{"formula": "TaNbAu6Zn4", "sg": "P4/mmm", "case": "1 + 1 superlattice", "xc": "GGA-PBEsol", "ΔEf [eV per atom]": -0.20}
{"formula": "ZrRb2I3Br3", "sg": "R-3m, No. 166", "case": "SL with (m, n) = (2, 2)", "xc": "r²SCAN", "ΔEf [eV per atom]": -1.77}